First-principles data

Zr2Pt2SnSi (R3m)
functional: MACE-MPA-0 (machine-learned potential)
bulk modulus: 155 GPa

tetragonal Pd6SiZn (I4/mmm)
functional: PET-OMat-S (machine-learned potential)
bulk modulus: 160 GPa

hexagonal Br3FrMn (P63/mmc)
functional: DFT (PBEsol)
remark: not the ground state
bulk modulus: 15 GPa

InGaB4As6 (Cm)
functional: DFT (PBEsol)
remark: doubtful: it relaxed to a cell whose proportions differ from the given one's by over 8%
bulk modulus: 104 GPa

orthorhombic Ca3CdZn3 (Imm2)
functional: DFT (r2SCAN)
bulk modulus: 36 GPa

triclinic As7Ga5In3N (P1)
functional: PET-OMat-S (machine-learned potential)
bulk modulus: 55 GPa

monoclinic Co5Ir3RhTi3 (P2/m)
functional: DFT (r2SCAN)
bulk modulus: 264 GPa

tetragonal Ga5SnTi4 (P4/m)
functional: MACE-MPA-0 (machine-learned potential)
bulk modulus: 100 GPa